DFT results

PBE+D3 run on magnesium zinc selenide MgZnSe2 [No. 160] finished: harmonic mean of the directional hole effective masses = 0.321 m0, G_VRH = 19.29 GPa, Young's modulus E in the Hill approximation = 52.01 GPa, C11 = 89.36 GPa, C12 = 43.51 GPa
rSCAN run on HfZr2SnO8 [P-1] finished: harmonic mean of the directional hole effective masses = 1.832 m0
TPSS run on Cs2CdHgCl6 [Fm-3m] (remark: doubtful) finished: harmonic mean of the directional hole effective masses = 0.586 m0
rVV10 run on In2SeS [No. 186], ultrathin sheet, layer count 2 finished: harmonic mean of the directional hole effective masses = 2.322 m0
LDA run on cesium rubidium oxide Cs3Rb5O4 [No. 8] finished: harmonic mean of the directional hole effective masses = 2.049 m0
r2SCAN run on HgMg4ZnS4Se2 [Cm] finished: harmonic mean of the directional hole effective masses = 0.623 m0, mixing enthalpy with respect to Cm HgZn5S4Se2 and Cm HgMg5S4Se2 = 11.60 meV/atom
PBE+D3 run on Ga3Al5Sb7As [No. 1] finished: harmonic mean of the directional hole effective masses = 0.096 m0
LDA run on scandium gallium oxide ScGaO3 [No. 12] (remark: doubtful) finished: harmonic mean of the directional hole effective masses = 1.426 m0